Calculated properties

crystal	space group	theory	result
LaYGe₃	Cmcm	r2SCAN	field gradient Vzz (La) -5.72 ×10²¹ V/m²; field gradient's asymmetry (La) 0.71; quadrupole coupling size (La) 28.5 MHz; highest NQR line (La) 5.78 MHz; field gradient Vzz (Y) 0.84 ×10²¹ V/m²; field gradient's asymmetry (Y) 0.57
L12 Pt3Ag	Pm-3m	r2SCAN	field gradient Vzz (Ag) 0.00 ×10²¹ V/m²
Li₂SrHfF₈	I-4	r2SCAN	field gradient Vzz (Sr) -3.34 ×10²¹ V/m²; field gradient's asymmetry (Sr) 0.00; quadrupole coupling size (Sr) 24.7 MHz; highest NQR line (Sr) 4.11 MHz; field gradient Vzz (Hf) -1.83 ×10²¹ V/m²; field gradient's asymmetry (Hf) 0.00
LaRu₂Ga₅	Immm	r2SCAN	field gradient Vzz (La) 9.67 ×10²¹ V/m²; field gradient's asymmetry (La) 0.25; quadrupole coupling size (La) 48.2 MHz; highest NQR line (La) 10.3 MHz; field gradient Vzz (Ru) -5.18 ×10²¹ V/m²; field gradient's asymmetry (Ru) 0.11
Cs₂LiNd(BO₃)₂	Pbcm	r2SCAN	field gradient Vzz (Cs) 7.72 ×10²¹ V/m²; field gradient's asymmetry (Cs) 0.78; quadrupole coupling size (Cs) 0.640 MHz; highest NQR line (Cs) 0.128 MHz; field gradient Vzz (Li) 0.116 ×10²¹ V/m²; field gradient's asymmetry (Li) 0.55
Mg5Ag5Ga2	C2/m	r2SCAN	field gradient Vzz (Ga) -4.53 ×10²¹ V/m²; field gradient's asymmetry (Ga) 0.09; quadrupole coupling size (Ga) 18.7 MHz; highest NQR line (Ga) 9.38 MHz
Co₂Ti₃V(PO₄)₆	P1	r2SCAN+U	field gradient Vzz (V) -6.98 ×10²¹ V/m²; field gradient's asymmetry (V) 0.97; quadrupole coupling size (V) 8.78 MHz; highest NQR line (V) 1.69 MHz
YbPdTl	P-62m	r2SCAN	field gradient Vzz (Tl) 6.95 ×10²¹ V/m²; field gradient's asymmetry (Tl) 0.55
V2MnCoIr2Al2	P-4m2	r2SCAN	field gradient Vzz (V) -0.87 ×10²¹ V/m²; field gradient's asymmetry (V) 0.72; quadrupole coupling size (V) 1.10 MHz; highest NQR line (V) 0.222 MHz; field gradient Vzz (Mn) -0.57 ×10²¹ V/m²; field gradient's asymmetry (Mn) 0.00
Pb₂SbAt	R-3m	r2SCAN+rVV10	field gradient Vzz (Pb) 8.81 ×10²¹ V/m²; field gradient's asymmetry (Pb) 0.00; field gradient Vzz (Sb) -5.37 ×10²¹ V/m²; field gradient's asymmetry (Sb) 0.00; quadrupole coupling size (Sb) 70.5 MHz; highest NQR line (Sb) 21.2 MHz
La4Fe3Al16	P4/mmm	r2SCAN	field gradient Vzz (La) -1.98 ×10²¹ V/m²; field gradient's asymmetry (La) 0.90; quadrupole coupling size (La) 9.85 MHz; highest NQR line (La) 1.93 MHz
Ni₂PdPtGe₂	P4mm	r2SCAN	field gradient Vzz (Ni) 1.31 ×10²¹ V/m²; field gradient's asymmetry (Ni) 0.35; quadrupole coupling size (Ni) 5.12 MHz; highest NQR line (Ni) 2.61 MHz; field gradient Vzz (Pd) -3.67 ×10²¹ V/m²; field gradient's asymmetry (Pd) 0.00
Ba₃CuTa₂O₉	C2/m	r2SCAN+U	field gradient Vzz (Cu) -21.2 ×10²¹ V/m²; field gradient's asymmetry (Cu) 0.01; quadrupole coupling size (Cu) 113 MHz; highest NQR line (Cu) 56.5 MHz; field gradient Vzz (Ta) 3.06 ×10²¹ V/m²; field gradient's asymmetry (Ta) 0.58
KIn₅Se₈	C2/m	r2SCAN+rVV10	field gradient Vzz (K) -1.13 ×10²¹ V/m²; field gradient's asymmetry (K) 0.71; quadrupole coupling size (K) 1.64 MHz; highest NQR line (K) 0.887 MHz
Na₁₀Be₄Si₄O₁₇	P-43m	r2SCAN	field gradient Vzz (Be) 0.196 ×10²¹ V/m²; field gradient's asymmetry (Be) 0.00; quadrupole coupling size (Be) 0.251 MHz; highest NQR line (Be) 0.126 MHz; field gradient Vzz (Si) -2.18 ×10²¹ V/m²; field gradient's asymmetry (Si) 0.00
YZrSb	I4/mmm	r2SCAN+rVV10	field gradient Vzz (Y) -3.85 ×10²¹ V/m²; field gradient's asymmetry (Y) 0.00; field gradient Vzz (Zr) 0.96 ×10²¹ V/m²; field gradient's asymmetry (Zr) 0.66; quadrupole coupling size (Zr) 4.09 MHz; highest NQR line (Zr) 1.15 MHz
WIr₂Pt	Ama2	r2SCAN	field gradient Vzz (W) -6.77 ×10²¹ V/m²; field gradient's asymmetry (W) 0.42
La₂PtP₂	P6₃/mmc	r2SCAN	field gradient Vzz (La) -2.60 ×10²¹ V/m²; field gradient's asymmetry (La) 0.00; quadrupole coupling size (La) 13.0 MHz; highest NQR line (La) 2.78 MHz
C₁₀H₅FN₂	P-1	r2SCAN+rVV10	field gradient Vzz (F) 27.0 ×10²¹ V/m²; field gradient's asymmetry (F) 0.25
Cr₅CoRh₆	Immm	r2SCAN	field gradient Vzz (Co) 0.43 ×10²¹ V/m²; field gradient's asymmetry (Co) 0.99; quadrupole coupling size (Co) 4.42 MHz; highest NQR line (Co) 0.847 MHz
ScZr2Ag	Pmma	r2SCAN	field gradient Vzz (Sc) -1.94 ×10²¹ V/m²; field gradient's asymmetry (Sc) 0.22; quadrupole coupling size (Sc) 10.3 MHz; highest NQR line (Sc) 2.20 MHz; field gradient Vzz (Ag) -0.39 ×10²¹ V/m²; field gradient's asymmetry (Ag) 0.10
K₂Co(SO₄)₂·6H₂O Tutton's salt	-	r2SCAN+U	field gradient Vzz (K) -0.62 ×10²¹ V/m²; field gradient's asymmetry (K) 0.81; quadrupole coupling size (K) 0.909 MHz; highest NQR line (K) 0.502 MHz; field gradient Vzz (Co) 10.5 ×10²¹ V/m²; field gradient's asymmetry (Co) 0.44
Tl2Ba2USe6	C2/m	r2SCAN+rVV10	field gradient Vzz (Tl) -4.42 ×10²¹ V/m²; field gradient's asymmetry (Tl) 0.92; field gradient Vzz (Ba) 6.00 ×10²¹ V/m²; field gradient's asymmetry (Ba) 0.24; quadrupole coupling size (Ba) 34.3 MHz; highest NQR line (Ba) 17.3 MHz
ammonium aluminium carbonate hydroxide (NH₄Al(CO₃)(OH)₂)	Pnma	r2SCAN+rVV10	field gradient Vzz (N) -0.30 ×10²¹ V/m²; field gradient's asymmetry (N) 0.94; quadrupole coupling size (N) 0.150 MHz; highest NQR line (N) 0.148 MHz; field gradient Vzz (Al) -0.58 ×10²¹ V/m²; field gradient's asymmetry (Al) 0.04
NiCuAl	P6₃/mmc	r2SCAN	field gradient Vzz (Ni) 1.37 ×10²¹ V/m²; field gradient's asymmetry (Ni) 0.00; quadrupole coupling size (Ni) 5.35 MHz; highest NQR line (Ni) 2.68 MHz; field gradient Vzz (Cu) -2.31 ×10²¹ V/m²; field gradient's asymmetry (Cu) 0.00
cobalt(II) hydrogencyanamide (CoC₂N₄H₂)	Pnnm	r2SCAN	field gradient Vzz (Co) -14.4 ×10²¹ V/m²; field gradient's asymmetry (Co) 0.59; quadrupole coupling size (Co) 146 MHz; highest NQR line (Co) 30.2 MHz; field gradient Vzz (C) -3.28 ×10²¹ V/m²; field gradient's asymmetry (C) 0.25
RbK₂Au₃Sb₂	R-3m	r2SCAN+rVV10	field gradient Vzz (Rb) -1.37 ×10²¹ V/m²; field gradient's asymmetry (Rb) 0.00; quadrupole coupling size (Rb) 4.41 MHz; highest NQR line (Rb) 2.20 MHz; field gradient Vzz (K) 1.51 ×10²¹ V/m²; field gradient's asymmetry (K) 0.00
AgCu₂GeF₈	P-1	r2SCAN+U	field gradient Vzz (Ge) 1.23 ×10²¹ V/m²; field gradient's asymmetry (Ge) 0.40; quadrupole coupling size (Ge) 5.83 MHz; highest NQR line (Ge) 0.958 MHz
CuC₃N₇H₄	P-1	r2SCAN+rVV10	field gradient Vzz (Cu) 13.6 ×10²¹ V/m²; field gradient's asymmetry (Cu) 0.58; quadrupole coupling size (Cu) 72.4 MHz; highest NQR line (Cu) 38.2 MHz
MgNi₃In₂	P6/mmm	r2SCAN	field gradient Vzz (Mg) 3.32 ×10²¹ V/m²; field gradient's asymmetry (Mg) 0.00; quadrupole coupling size (Mg) 16.0 MHz; highest NQR line (Mg) 4.80 MHz; field gradient Vzz (Ni) -2.67 ×10²¹ V/m²; field gradient's asymmetry (Ni) 0.52
RbBrCl	I4/mmm	r2SCAN+rVV10	field gradient Vzz (Rb) 2.19 ×10²¹ V/m²; field gradient's asymmetry (Rb) 0.00; quadrupole coupling size (Rb) 7.06 MHz; highest NQR line (Rb) 3.53 MHz; field gradient Vzz (Br) 88.2 ×10²¹ V/m²; field gradient's asymmetry (Br) 0.00
CaCuIn₃	Pnma	r2SCAN	field gradient Vzz (Ca) 0.91 ×10²¹ V/m²; field gradient's asymmetry (Ca) 0.85; quadrupole coupling size (Ca) 0.898 MHz; highest NQR line (Ca) 0.177 MHz; field gradient Vzz (Cu) -0.76 ×10²¹ V/m²; field gradient's asymmetry (Cu) 0.29